DFT results

[r²SCAN] γ-CuI (space group F-43m): density = 5.79 g/cm³, energy above competing phases = 22 meV/atom, cohesive energy = 2.77 eV/atom [observed: density 5.63 g/cm³ (298 K), cohesive energy 125 kcal/mol, or 2.71 eV per atom (thermochemical cycle)]
[rev-vdW-DF2] Br2FNbO (space group Imm2, no. 44): net magnetic moment = 0.00 μB per atom
[r2SCAN, of the electrons alone] Cl6LuScY2 (space group Cm, no. 8): refractive index = 2.558, birefringence = 0.788
[r²SCAN] beta-TeO2 (space group Pbca): mean electron effective mass = 0.53 electron masses